Simulation summary

crystal; symmetry; system; method; remark; interaction energy of the pair (negative for attraction) [eV]
triclinic ordered Y₃LiCu₅Sn₁.₅Ge₄.₅; P1; close pair; PET-OMat-S (machine-learned potential); -; -0.071
monoclinic Sn₂Pb₁₉S₁₅Se₆; Cm; far pair; HSE06 hybrid DFT; doubtful: it includes the strain energy of another functional's geometry; -0.011